Calculations on Si–H bond breaking in the native-oxide-on-silicon model Si(OSiH<sub>3</sub>)(SiH<sub>3</sub>)<sub>2</sub>–H by the HF<sub>2</sub>⁻ anion and NH<sub>4</sub>⁺ cation in aqueous solution (3 further explicit waters, etchant at 1 mol/L, its parts already together, associative path) with ωB97M-V/SMD//B3LYP-D4 (remark: this method missed its lab check) yield a reactant complex (RC) electronic energy relative to infinitely separated reactants of -27.1 kJ/mol, an electronic energy of the first transition state (Si–F bond formation with 2 hydrogen transfers) with respect to the isolated reactants of -4.0 kJ/mol, an electronic energy of the adduct intermediate relative to the separated reactants of -28.8 kJ/mol, an electronic energy of the second transition state (Si–H bond breaking with hydrogen transfer) with respect to the isolated reactants of 8.0 kJ/mol and an electronic energy ΔE of the product complex referenced to the free reactants of -117.7 kJ/mol. With ωB97M-V/SMD//B3LYP-D4, we obtain for NH<sub>3</sub>-assisted hydrolysis of the Si–N bond in the silicon nitride cluster model Si(NHSiH<sub>3</sub>)<sub>2</sub>(NH<sub>2</sub>)-NHSiH<sub>3</sub> in aqueous solution (3 further explicit waters, etchant at 1 mol/L, associative path) (remark: this method missed its lab check) a reactant complex (RC) electronic energy relative to infinitely separated reactants of -42.4 kJ/mol, an electronic energy of the first transition state (Si–O bond formation with hydrogen transfer) with respect to the isolated reactants of -5.2 kJ/mol, a relative electronic energy of the first intermediate (adduct, separated reactants = 0) of -18.1 kJ/mol, an electronic energy of TS2 (H transfer) relative to the separated reactants of -3.5 kJ/mol, an electronic energy change on forming the second intermediate (an adduct) from the isolated reactants of -71.2 kJ/mol and an E<sub>elec</sub>(TS3, H transfer) − ΣE_elec(isolated reactants) of -7.3 kJ/mol. With ωB97M-V/SMD//B3LYP-D4, we obtain for aqueous Si–Ge hydrolysis (cluster: SiH(OH)<sub>2</sub>-GeH<sub>3</sub>, model for: SiGe, reagent: H2O, assisting species: H<sub>3</sub>PO<sub>4</sub>) (3 further explicit waters, etchant at 1 mol/L, associative path) (remark: this method missed its lab check) a reactant complex (RC) electronic energy relative to infinitely separated reactants of -43.5 kJ/mol, an electronic energy of the first transition state (Si–O bond formation with hydrogen transfer) with respect to the isolated reactants of 23.0 kJ/mol, a relative electronic energy of the first intermediate (adduct, separated reactants = 0) of 18.8 kJ/mol, a second-step (Si–Ge bond scission) transition-state electronic energy relative to the reactants at infinite separation of 27.2 kJ/mol, an electronic energy ΔE of intermediate 2 (after bond scission, with a new group bound to the centre) referenced to the free reactants of 4.3 kJ/mol and an E<sub>elec</sub>(TS3, H transfer) − ΣE_elec(isolated reactants) of 9.5 kJ/mol. With ωB97M-V/SMD//B3LYP-D4, we obtain for the aqueous cleavage of the Ti-O bond of Ti(OH)3-OTi(OH)3 (a cluster model of TiO2) by water (1 further explicit water, in pure water, hydrolysis) (remark: this method missed its lab check; includes the metal's uptake of water; the metal may hold too few waters; forms with a further bridge, which can be much lower, were left out) a reactant complex (RC) electronic energy relative to infinitely separated reactants of -48.7 kJ/mol, a ΔE<sub>elec</sub>(TS, Ti–O cleavage) vs. separated reactants of -12.9 kJ/mol and an electronic energy ΔE of the product complex referenced to the free reactants of -10.9 kJ/mol. With ωB97M-V/SMD//B3LYP-D4, we obtain for the aqueous cleavage of the Ge-O bond of GeH2(GeH3)-OH (a cluster model of germanium) by acid hydrolysis with H3O⁺ (3 further explicit waters, etchant at 1 mol/L, associative path) (remark: this method missed its lab check) a reactant complex (RC) electronic energy relative to infinitely separated reactants of -44.3 kJ/mol, an electronic energy of the adduct intermediate relative to the separated reactants of -44.4 kJ/mol and an electronic energy ΔE of the product complex referenced to the free reactants of -44.5 kJ/mol. Calculations on HO<sub>2</sub>⁻ oxidation of the Si-Si bond in Si(OH)<sub>3</sub>-Si(GeH<sub>3</sub>)<sub>3</sub>, a cluster model of SiGe, in water (3 further explicit waters, etchant at 1 mol/L, multistep oxidation) with ωB97M-V/SMD//B3LYP-D4 (remark: this method missed its lab check) yield a reactant complex (RC) electronic energy relative to infinitely separated reactants of -92.1 kJ/mol, a ΔE<sub>elec</sub> of TS1 (Si-O formation) vs. separated reactants of -54.7 kJ/mol, an electronic energy of the adduct intermediate relative to the separated reactants of -81.6 kJ/mol, an electronic energy of the second transition state relative to the separated reactants (Si-O forms, Si-Si breaks, O-O breaks and 2 H transfers) of -48.2 kJ/mol and an electronic energy ΔE of the product complex referenced to the free reactants of -598.4 kJ/mol. Calculations on the aqueous oxidation of the Si-Si bond of Si(OH)3-SiH2PH2 (a cluster model of phosphorus-doped silicon) by peracetic acid (3 further explicit waters, etchant at 1 mol/L, multistep oxidation) with ωB97M-V/SMD//B3LYP-D4 (remark: this method missed its lab check) yield a reactant complex (RC) electronic energy relative to infinitely separated reactants of -45.6 kJ/mol, an electronic energy of the first transition state (Si–O bond formation with hydrogen transfer) with respect to the isolated reactants of 9.8 kJ/mol, a relative electronic energy of the first intermediate (adduct, separated reactants = 0) of -9.2 kJ/mol, an electronic energy of TS2 (H transfer) relative to the separated reactants of -8.1 kJ/mol, an electronic energy change on forming the second intermediate (an adduct) from the isolated reactants of -19.4 kJ/mol and an electronic energy of the third transition state relative to the separated reactants (Si-O forms, Si-Si breaks, O-O breaks and H transfer) of 9.1 kJ/mol. With ωB97M-V/SMD//B3LYP-D4, we obtain for the aqueous cleavage of the Si-B bond of SiF3-BH3⁻ (a cluster model of boron-doped silicon) by HF (3 further explicit waters, etchant at 1 mol/L, associative path) (remark: this method missed its lab check) a reactant complex (RC) electronic energy relative to infinitely separated reactants of -19.9 kJ/mol, an electronic energy of the first transition state (Si–F bond formation with hydrogen transfer) with respect to the isolated reactants of 17.8 kJ/mol, a relative electronic energy of the first intermediate (adduct, separated reactants = 0) of 16.4 kJ/mol, an electronic energy of TS2 (H transfer) relative to the separated reactants of 73.1 kJ/mol, an electronic energy change on forming the second intermediate (an adduct) from the isolated reactants of -70.2 kJ/mol and a third-step (Si–B bond scission) transition-state electronic energy relative to the reactants at infinite separation of -34.6 kJ/mol.